Computed values

Crystal  Space group  System  Functional  Remark  Result
L10 RhV  -  r2SCAN structure  r2SCAN + spin-orbit coupling + Boltzmann transport with a constant mean free path  the same calculation in r2SCAN missed its lab check; the lattice has imaginary phonons at 295 K in one or more functionals  ordinary Hall coefficient R0 at 295 K in a weak field parallel to a (negative for electron-like carriers) 0.896 ×10⁻¹⁰ m³/C; RH (ordinary, B → 0, B ∥ c, T = 295 K, negative if electron-like) 0.437 ×10⁻¹⁰ m³/C; low-field ordinary Hall constant at 295 K, averaged over field directions (positive if hole-like) 0.743 ×10⁻¹⁰ m³/C
tetragonal CaCu2P2 (calcium copper phosphide)  I4/mmm, No. 139  r2SCAN structure  PBEsol + Boltzmann transport with a constant relaxation time  the same calculation in r2SCAN missed its lab check on Hall coefficients for a constant mean free path; the mean Hall coefficient's sign depends on the scattering that is assumed  ordinary Hall coefficient R0 at 295 K in a weak field parallel to a (negative for electron-like carriers) 6.91 ×10⁻¹⁰ m³/C; RH (ordinary, B → 0, B ∥ c, T = 295 K, negative if electron-like) -2.52 ×10⁻¹⁰ m³/C; low-field ordinary Hall constant at 295 K, averaged over field directions (positive if hole-like) 3.77 ×10⁻¹⁰ m³/C
hexagonal Li5Ni3N3 (lithium nickel nitride)  P-62m, No. 189  r2SCAN structure  PBEsol + Boltzmann transport with a constant relaxation time  the same calculation in r2SCAN missed its lab check on Hall coefficients for a constant mean free path; a component's sign depends on the scattering that is assumed; so anisotropic that a polycrystal's value can lie far from the mean; numerically unsure, as it hardly conducts in one direction  ordinary Hall coefficient R0 at 295 K in a weak field parallel to a (negative for electron-like carriers) -0.584 ×10⁻¹⁰ m³/C; RH (ordinary, B → 0, B ∥ c, T = 295 K, negative if electron-like) -20.3 ×10⁻¹⁰ m³/C; low-field ordinary Hall constant at 295 K, averaged over field directions (positive if hole-like) -7.14 ×10⁻¹⁰ m³/C
hexagonal TaCr2 intermetallic  P6_3/mmc, No. 194  r2SCAN structure  r2SCAN + Boltzmann transport with a constant mean free path  this method missed its lab check; the mean Hall coefficient's sign depends on the scattering that is assumed; the bands' parts of the mean Hall coefficient nearly cancel, so unequal scattering could change even its sign  ordinary Hall coefficient R0 at 295 K in a weak field parallel to a (negative for electron-like carriers) -0.310 ×10⁻¹⁰ m³/C; RH (ordinary, B → 0, B ∥ c, T = 295 K, negative if electron-like) 0.430 ×10⁻¹⁰ m³/C; low-field ordinary Hall constant at 295 K, averaged over field directions (positive if hole-like) -0.063 ×10⁻¹⁰ m³/C
hafnium tin carbide MAX phase  -  r2SCAN structure  PBEsol + Boltzmann transport with a constant mean free path  the same calculation in r2SCAN missed its lab check  ordinary Hall coefficient R0 at 295 K in a weak field parallel to a (negative for electron-like carriers) -1.37 ×10⁻¹⁰ m³/C; RH (ordinary, B → 0, B ∥ c, T = 295 K, negative if electron-like) -1.46 ×10⁻¹⁰ m³/C; low-field ordinary Hall constant at 295 K, averaged over field directions (positive if hole-like) -1.40 ×10⁻¹⁰ m³/C
orthorhombic Ca2Pt2Cd intermetallic  Immm, No. 71  r2SCAN structure, axes a < b < c  LAK + Boltzmann transport with a constant mean free path  the same calculation in r2SCAN missed its lab check  ordinary Hall coefficient R0 at 295 K in a weak field parallel to a (negative for electron-like carriers) -0.862 ×10⁻¹⁰ m³/C; weak-field ordinary Hall coefficient at 295 K with the magnetic field along the b axis -2.23 ×10⁻¹⁰ m³/C; RH (ordinary, B → 0, B ∥ c, T = 295 K, negative if electron-like) -1.29 ×10⁻¹⁰ m³/C; low-field ordinary Hall constant at 295 K, averaged over field directions (positive if hole-like) -1.46 ×10⁻¹⁰ m³/C
half-Heusler HfRuSb  -  r2SCAN structure  r2SCAN + Boltzmann transport with a constant relaxation time  this method missed its lab check on Hall coefficients for a constant mean free path  weak-field ordinary Hall coefficient at 295 K 2.45 ×10⁻¹⁰ m³/C
cubic YAg2In intermetallic  Fm-3m, No. 225  r2SCAN structure  HSE06 + Boltzmann transport with a constant mean free path  the same calculation in r2SCAN missed its lab check; the mean Hall coefficient's sign depends on the scattering that is assumed  weak-field ordinary Hall coefficient at 295 K 0.409 ×10⁻¹⁰ m³/C
cubic Sc4Rh7Ge6 (scandium rhodium germanide)  Im-3m, No. 229  r2SCAN structure  r2SCAN + Boltzmann transport with a constant mean free path  this method missed its lab check  weak-field ordinary Hall coefficient at 295 K 4.76 ×10⁻¹⁰ m³/C
hexagonal Pt3Tl2 intermetallic  P6_3/mmc, No. 194  r2SCAN structure  HSE06 + Boltzmann transport with a constant relaxation time  the same calculation in r2SCAN missed its lab check on Hall coefficients for a constant mean free path; the mean Hall coefficient's sign depends on the scattering that is assumed  ordinary Hall coefficient R0 at 295 K in a weak field parallel to a (negative for electron-like carriers) -24.0 ×10⁻¹⁰ m³/C; RH (ordinary, B → 0, B ∥ c, T = 295 K, negative if electron-like) 88.6 ×10⁻¹⁰ m³/C; low-field ordinary Hall constant at 295 K, averaged over field directions (positive if hole-like) 13.5 ×10⁻¹⁰ m³/C
hexagonal ZrRuSi (zirconium ruthenium silicide)  P-62m, No. 189  r2SCAN structure  r2SCAN + spin-orbit coupling + Boltzmann transport with a constant mean free path  the same calculation in r2SCAN missed its lab check; so anisotropic that a polycrystal's value can lie far from the mean  ordinary Hall coefficient R0 at 295 K in a weak field parallel to a (negative for electron-like carriers) -3.42 ×10⁻¹⁰ m³/C; RH (ordinary, B → 0, B ∥ c, T = 295 K, negative if electron-like) -2.73 ×10⁻¹⁰ m³/C; low-field ordinary Hall constant at 295 K, averaged over field directions (positive if hole-like) -3.19 ×10⁻¹⁰ m³/C
Re3N  P-6m2  -  r2SCAN + Boltzmann transport with electron-phonon scattering  this method missed its lab check on Hall coefficients for a constant mean free path  ordinary Hall coefficient R0 at 295 K in a weak field parallel to a (negative for electron-like carriers) 0.225 ×10⁻¹⁰ m³/C; RH (ordinary, B → 0, B ∥ c, T = 295 K, negative if electron-like) -1.56 ×10⁻¹⁰ m³/C; low-field ordinary Hall constant at 295 K, averaged over field directions (positive if hole-like) -0.370 ×10⁻¹⁰ m³/C; phonon-limited Hall mobility at 295 K from direction-averaged transport coefficients 2.6 cm²/Vs
hexagonal YMgIn intermetallic  P-62m, No. 189  r2SCAN structure  HSE06 + Boltzmann transport with a constant relaxation time  the same calculation in r2SCAN missed its lab check on Hall coefficients for a constant mean free path; the mean Hall coefficient's sign depends on the scattering that is assumed; so anisotropic that a polycrystal's value can lie far from the mean  ordinary Hall coefficient R0 at 295 K in a weak field parallel to a (negative for electron-like carriers) -12.6 ×10⁻¹⁰ m³/C; RH (ordinary, B → 0, B ∥ c, T = 295 K, negative if electron-like) 122 ×10⁻¹⁰ m³/C; low-field ordinary Hall constant at 295 K, averaged over field directions (positive if hole-like) 32.4 ×10⁻¹⁰ m³/C
naldrettite (Pd2Sb)  -  r2SCAN structure, axes a < c < b  r2SCAN + Boltzmann transport with a constant mean free path  this method missed its lab check; a component's sign depends on the scattering that is assumed; the bands' parts of the mean Hall coefficient nearly cancel, so unequal scattering could change even its sign  ordinary Hall coefficient R0 at 295 K in a weak field parallel to a (negative for electron-like carriers) -11.7 ×10⁻¹⁰ m³/C; weak-field ordinary Hall coefficient at 295 K with the magnetic field along the b axis 5.41 ×10⁻¹⁰ m³/C; RH (ordinary, B → 0, B ∥ c, T = 295 K, negative if electron-like) 2.12 ×10⁻¹⁰ m³/C; low-field ordinary Hall constant at 295 K, averaged over field directions (positive if hole-like) -1.39 ×10⁻¹⁰ m³/C
hexagonal PbTaS2 (lead tantalum sulfide)  P6_3/mmc, No. 194  r2SCAN structure  r2SCAN + Boltzmann transport with a constant mean free path  this method missed its lab check; may not be converged; so anisotropic that a polycrystal's value can lie far from the mean  ordinary Hall coefficient R0 at 295 K in a weak field parallel to a (negative for electron-like carriers) 10.3 ×10⁻¹⁰ m³/C; RH (ordinary, B → 0, B ∥ c, T = 295 K, negative if electron-like) 6.41 ×10⁻¹⁰ m³/C; low-field ordinary Hall constant at 295 K, averaged over field directions (positive if hole-like) 9.02 ×10⁻¹⁰ m³/C
tetragonal Cs5Hg19 intermetallic  I4/m, No. 87  r2SCAN structure  r2SCAN + spin-orbit coupling + Boltzmann transport with a constant mean free path  the same calculation in r2SCAN missed its lab check  ordinary Hall coefficient R0 at 295 K in a weak field parallel to a (negative for electron-like carriers) -35.5 ×10⁻¹⁰ m³/C; RH (ordinary, B → 0, B ∥ c, T = 295 K, negative if electron-like) -17.9 ×10⁻¹⁰ m³/C; low-field ordinary Hall constant at 295 K, averaged over field directions (positive if hole-like) -29.6 ×10⁻¹⁰ m³/C
hexagonal Zr5InPb3 intermetallic  P6_3/mcm, No. 193  r2SCAN structure  LAK + Boltzmann transport with a constant mean free path  the same calculation in r2SCAN missed its lab check; so anisotropic that a polycrystal's value can lie far from the mean  ordinary Hall coefficient R0 at 295 K in a weak field parallel to a (negative for electron-like carriers) -1.87 ×10⁻¹⁰ m³/C; RH (ordinary, B → 0, B ∥ c, T = 295 K, negative if electron-like) -6.80 ×10⁻¹⁰ m³/C; low-field ordinary Hall constant at 295 K, averaged over field directions (positive if hole-like) -3.51 ×10⁻¹⁰ m³/C
SrAu2Sn2  P4/nmm  r2SCAN structure  HSE06 + Boltzmann transport with a constant relaxation time  the same calculation in r2SCAN missed its lab check on Hall coefficients for a constant mean free path  ordinary Hall coefficient R0 at 295 K in a weak field parallel to a (negative for electron-like carriers) 5.99 ×10⁻¹⁰ m³/C; RH (ordinary, B → 0, B ∥ c, T = 295 K, negative if electron-like) -0.628 ×10⁻¹⁰ m³/C; low-field ordinary Hall constant at 295 K, averaged over field directions (positive if hole-like) 3.78 ×10⁻¹⁰ m³/C
orthorhombic Y3WB7 (yttrium tungsten boride)  Cmcm, No. 63  r2SCAN structure, axes a < c < b  r2SCAN + spin-orbit coupling + Boltzmann transport with a constant mean free path  the same calculation in r2SCAN missed its lab check  ordinary Hall coefficient R0 at 295 K in a weak field parallel to a (negative for electron-like carriers) -25.4 ×10⁻¹⁰ m³/C; weak-field ordinary Hall coefficient at 295 K with the magnetic field along the b axis -59.9 ×10⁻¹⁰ m³/C; RH (ordinary, B → 0, B ∥ c, T = 295 K, negative if electron-like) -6.83 ×10⁻¹⁰ m³/C; low-field ordinary Hall constant at 295 K, averaged over field directions (positive if hole-like) -30.7 ×10⁻¹⁰ m³/C
Zr5Sn3C  P63/mcm  r2SCAN structure  PBEsol + Boltzmann transport with a constant relaxation time  the same calculation in r2SCAN missed its lab check on Hall coefficients for a constant mean free path; so anisotropic that a polycrystal's value can lie far from the mean  ordinary Hall coefficient R0 at 295 K in a weak field parallel to a (negative for electron-like carriers) -3.75 ×10⁻¹⁰ m³/C; RH (ordinary, B → 0, B ∥ c, T = 295 K, negative if electron-like) -10.7 ×10⁻¹⁰ m³/C; low-field ordinary Hall constant at 295 K, averaged over field directions (positive if hole-like) -6.08 ×10⁻¹⁰ m³/C
hexagonal Sr7Au3 intermetallic  P6_3mc, No. 186  r2SCAN structure  HSE06 + Boltzmann transport with a constant relaxation time  the same calculation in r2SCAN missed its lab check on Hall coefficients for a constant mean free path  ordinary Hall coefficient R0 at 295 K in a weak field parallel to a (negative for electron-like carriers) -3.24 ×10⁻¹⁰ m³/C; RH (ordinary, B → 0, B ∥ c, T = 295 K, negative if electron-like) 16.5 ×10⁻¹⁰ m³/C; low-field ordinary Hall constant at 295 K, averaged over field directions (positive if hole-like) 3.34 ×10⁻¹⁰ m³/C
hexagonal SrNi2Al9 intermetallic  P6/mmm, No. 191  r2SCAN structure  PBEsol + Boltzmann transport with a constant mean free path  the same calculation in r2SCAN missed its lab check; the mean Hall coefficient's sign depends on the scattering that is assumed  ordinary Hall coefficient R0 at 295 K in a weak field parallel to a (negative for electron-like carriers) -1.22 ×10⁻¹⁰ m³/C; RH (ordinary, B → 0, B ∥ c, T = 295 K, negative if electron-like) -1.30 ×10⁻¹⁰ m³/C; low-field ordinary Hall constant at 295 K, averaged over field directions (positive if hole-like) -1.25 ×10⁻¹⁰ m³/C
hexagonal Zr5Sn3Si (zirconium tin silicide)  P6_3/mcm, No. 193  r2SCAN structure  r2SCAN + Boltzmann transport with a constant mean free path  this method missed its lab check; the bands' parts of the mean Hall coefficient nearly cancel, so unequal scattering could change even its sign; so anisotropic that a polycrystal's value can lie far from the mean  ordinary Hall coefficient R0 at 295 K in a weak field parallel to a (negative for electron-like carriers) -1.33 ×10⁻¹⁰ m³/C; RH (ordinary, B → 0, B ∥ c, T = 295 K, negative if electron-like) -2.50 ×10⁻¹⁰ m³/C; low-field ordinary Hall constant at 295 K, averaged over field directions (positive if hole-like) -1.72 ×10⁻¹⁰ m³/C
SrNi2P4  Fddd  r2SCAN structure, axes a < b < c  HSE06 + Boltzmann transport with a constant mean free path  the same calculation in r2SCAN missed its lab check  ordinary Hall coefficient R0 at 295 K in a weak field parallel to a (negative for electron-like carriers) 1.20 ×10⁻¹⁰ m³/C; weak-field ordinary Hall coefficient at 295 K with the magnetic field along the b axis -3.47 ×10⁻¹⁰ m³/C; RH (ordinary, B → 0, B ∥ c, T = 295 K, negative if electron-like) 2.41 ×10⁻¹⁰ m³/C; low-field ordinary Hall constant at 295 K, averaged over field directions (positive if hole-like) 0.048 ×10⁻¹⁰ m³/C